Simulation summary

Q: What does r²SCAN give for trigonal Ba₆Pd₂Zn (P3̄1m)?
A: The fractional change in magnetic moment per fractional change in volume is 0.54 and the bulk modulus is 16.1 GPa.

Q: What does r²SCAN give for tetragonal YCo₂RhB (P4/mmm)?
A: The largest on-site spin moment (sphere-integrated) is 1.22 μ_B and the energy of the most stable non-altermagnetic spin configuration with respect to the most stable altermagnetic one is -103 meV per magnetic atom.

Q: What does r²SCAN give for tetragonal FePd₁₅Sn₄ (P4/mmm)?
A: The absolute value of the spin moment μS at the Fe site (SOC included) is 3.64 μ_B and the total spin mag. moment incl. SO coupling is 4.59 μB per formula unit.

Q: What does r²SCAN give for triclinic LiAlMo₂O₈ (P1̄)?
A: The effective mass of electrons at an angle of 17° to [111̄] is 5.8 m_e, the effective mass of electrons at an angle of 9° to [111] is 10 m_e and the effective mass of electrons at an angle of 11° to [11̄0] is 41 m_e.

Task: estimate the HSE06 result for trigonal Ca₃Ag₂Zn₂Sb₄ (P3̄m1).
Answer: computed electronic band gap 0.00 eV

Q: What does r2SCAN+U give for orthorhombic KU₃O₉ (Cmmm)?
A: The density of states effective mass for electrons is 18 m_e, the conduction-band effective DOS at 300 K is 1.9e+21 cm⁻³, the E(next same-spin CB) − E(lowest CB) is 0.00 eV, the hole DOS effective mass is 28 m_e, the valence band effective density of states Nv at 300 K is 3.8e+21 cm⁻³ and the energy separation to the next valence band of the same spin is 0.77 eV.

Q: What does r²SCAN give for tetragonal PdAuAl₂ (P4/mmm)?
A: The ρλ product along the least favorable axis is 11.7 ×10⁻¹⁶ Ω m².

Q: What does r²SCAN give for triclinic Mo₂AlGe₃ (P1)?
A: The density of states at the Fermi level is 0.31 per eV per atom.

Task: estimate the r2SCAN shifted to the HSE06 gap result for monoclinic Zr₂NiPtSn₂ (Pm).
Answer: computed energy difference ΔE (absorption onset minus band gap) 0.77 eV, energy at which direct absorption first reaches 10 per micrometre 1.71 eV, optical absorption coefficient for vertical transitions at a wavelength of 589 nm 40 per μm and ideal solar cell efficiency for a 0.5 μm thick absorber with direct absorption only 11.2 %

Q: What does r²SCAN give for orthorhombic CaTa₂O₆ (Pnma)?
A: The ⟨V_Bader⟩(Ca) is 11.7 Å³, the ⟨V_Bader⟩(Ta) is 9.1 Å³ and the ⟨V_Bader⟩(O) is 13.6 Å³.

Q: What does HSE06 give for monoclinic Rb₃Np₂ZrSe₆ (C2/m)?
A: The computed electronic band gap is 0.27 eV.

Task: estimate the r²SCAN result for orthorhombic PdPtCuGa (Pmmm).
Answer: absolute value of the nuclear quadrupole coupling constant of copper 18.1 MHz, highest Cu NQR frequency 9.14 MHz, principal component of the electric field gradient at the gallium site 1.91 ×10²¹ V/m², electric field gradient asymmetry η at the gallium nucleus 0.17, absolute value of the nuclear quadrupole coupling constant of gallium 7.88 MHz and highest Ga NQR frequency 3.96 MHz

Q: What does r2SCAN+U give for rhombohedral Li₃Cr₃SiO₈ (R3̄m)?
A: The effective mass of electrons in the (001) plane is 1.7 m_e.

Q: What does r²SCAN give for monoclinic CaPd₃Bi₂ (C2/m)?
A: The bulk elastic modulus is 74 GPa.

Task: estimate the r2SCAN+rVV10 result for tetragonal Cs₄PaSe₄ (I4̄2m).
Answer: ΔEf -1.44 eV per atom

Q: What does r²SCAN give for Ca2Pd2Si (Immm)?
A: The bulk elastic modulus is 76 GPa.